Computed values

r2SCAN on r2SCAN+rVV10 geometries gives one NH3 molecule in borosilicate glass with a 4:15 molar ratio of boron to silicon (model composition Si30B8O72) (at one cell's bottleneck, in a ring of 7 Si, 1 B and 8 O atoms, centred 1.77 Å from the nearest atom of the undisturbed glass, closest contact H to O 2.14 Å) (remark: not checked against measurements; the glass is a bond-switching model; a lower path may be missing) a barrier to permeation (highest point of the easiest path through the glass, relative to the free gas) of 0.61 eV and a barrier to diffusion (highest point of the easiest path through the glass, relative to the lowest site) of 1.59 eV.
PBE0-D3(BJ) on r2SCAN+rVV10 geometries gives one N2 molecule in La2Si2O7 (amorphous) (at the bottleneck of one simulation cell, centered 1.9 Å from the nearest atom of the unperturbed glass, shortest guest–host contact N···O 2.39 Å) (remark: not checked against measurements; a learned potential made the glass; bonds of the glass change; what the saddle joins is unconfirmed; a lower path may be missing; the top is approximate, as no saddle converged) a barrier to permeation (highest point of the easiest path through the glass, relative to the free gas) of 2.34 eV and a barrier to diffusion (highest point of the easiest path through the glass, relative to the lowest site) of 1.90 eV.
PBE0-D3(BJ) on r2SCAN+rVV10 geometries predicts that one triplet O2 molecule in HfAl2O5 (amorphous) (at one cell's bottleneck, in a ring of 3 Al, 1 Hf and 4 O atoms, centred 1.84 Å from the nearest atom of the undisturbed glass, closest contact O to O 2.11 Å) (remark: not checked against measurements; a learned potential made the glass; bonds of the glass change; the search can miss sites where the gas takes an electron or reacts; for the intact gas, which may also react with the glass; the gas is partly an ion, which semilocal DFT favours; some of the gas's spin passes to the glass; another electronic state may be lower; a lower path may be missing) has a barrier to permeation (highest point of the easiest path through the glass, relative to the free gas) of 4.00 eV and a barrier to diffusion (highest point of the easiest path through the glass, relative to the lowest site) of 3.19 eV.
r2SCAN+rVV10 gives one NH3 molecule in a-SiOₓ (x = 1.5, Si44O66 model) (at one cell's bottleneck, in a ring of 9 Si and 6 O atoms, centred 1.85 Å from the nearest atom of the undisturbed glass, closest contact H to O 1.90 Å) (remark: not checked against measurements; the glass is a bond-switching model; for the intact gas, which may also react with the glass) a barrier to permeation (highest point of the easiest path through the glass, relative to the free gas) of 0.80 eV, a barrier to diffusion (highest point of the easiest path through the glass, relative to the lowest site) of 1.46 eV and a zero-point correction to the barrier to permeation of 0.11 eV.